Calculated properties

Calculations on a C atom (in C8H19HfN2; bonded to H, N, C and Hf) of the adsorbed product of the step O-Hf(NEt2)3* → O-Hf(NEt2)(NEtCHMe)* + HNEt2 (earlier: Hf(NEt2)4 binds at O-H and loses NEt2 as HNEt2) on hydroxylated α-cristobalite SiO$_2$(101) (single silanols, 4.9 OH/nm²) (coverage 0.61 per nm²) with HSE06 ΔSCF on r2SCAN+rVV10 geometries (remark: not checked against measurements; the product may have lower forms) yield a core-level C 1s binding-energy shift (relative to C bonded to 2 H, N and C in gaseous Hf(NEt2)4) of -1.80 eV.